Computed values

With r2SCAN, we obtain for rhombohedral NaHg₂IO₆ [No. 148] a nearest neighbours (I–O) of 1.89 Å, a nearest neighbours (Hg–O) of 2.22 Å and a nearest neighbours (Na–O) of 2.33 Å.
With r2SCAN, we obtain for monoclinic calcium dodecahydro-closo-dodecaborate [No. 15] a distance to the next valence band of 0.00 eV.
With r2SCAN, we obtain for CeYbS3 [Cmcm] a states at the Fermi level of 1.59 per eV per atom.
With r2SCAN, we obtain for tetragonal MgGa₂Al₂ [No. 139] a permittivity at 633 nm (ε1) of 41 and a permittivity at 633 nm (ε2) of 23.
Calculations on C7H4O3S [P21/c] with r2SCAN+rVV10 yield an energy above hull of 222 meV/atom, a cohesive energy of 5.34 eV/atom and a density of 1.74 g/cm³.
With r2SCAN, we obtain for hexagonal Zr₅Au₃ [No. 193] a net spin moment (with spin-orbit coupling) of 1.55 μB per formula unit.
Calculations on cubic ordered ZnTe₀.₁₂₅Se₀.₈₇₅ [No. 216] with GW (G0W0 from r2SCAN) yield a calculated band gap of 2.40 eV.
Calculations on Mn4Ni15Al [P4/mmm] with r2SCAN yield an energy of formation of -0.24 eV/atom.